Simulation summary

## (11-20) slab in vacuum with 10 cation layers cleaved from bulk wurtzite AlN (space group P6_3mc), 27 Å² surface cell, 4 H2O added to each of the top and bottom faces
r2SCAN+rVV10 results
remark: the same calculation in HSE06 missed its lab check; some molecules are loosely bound and turn easily; sensitive to the arrangement of H; the k-mesh can miss a band edge
mean bulk-based ionization potential (IP) of the top and bottom surfaces: 7.14 eV

## a free-standing (110) film of 10 cation layers cut from rock salt (Fm-3m) MgO, at +2% biaxial strain, bare
one-shot HSE06 on r2SCAN+rVV10 orbitals and geometries results
remark: this method missed its lab check; the k-mesh can miss a band edge
mean bulk-based ionization potential (IP) of the top and bottom surfaces: 6.51 eV

## freestanding (100)-oriented Hf0.5Zr0.5O2 thin film 4 cation layers thick, cut from the ferroelectric orthorhombic Pca2_1 phase, [001] polar axis, Hf and Zr on alternating atomic planes, pristine surfaces
HSE06 on r2SCAN+rVV10 geometries results
remark: this method missed its lab check; it may have no barrier to the lower form; only metastable; the k-mesh can miss a band edge
bulk-referenced IP on the positive side of the polarization: 8.53 eV
bulk-referenced ionization potential of the negatively polarized surface: 8.57 eV

## freestanding HfO2 membrane with (001) faces and 4 cation layers, derived from the centrosymmetric Pbcn polymorph, 4.9 x 5.7 x 5.2 Å reference cell for hkl, uncovered surfaces
HSE06 on r2SCAN+rVV10 geometries results
remark: this method missed its lab check; the k-mesh can miss a band edge
mean bulk-based ionization potential (IP) of the top and bottom surfaces: 8.43 eV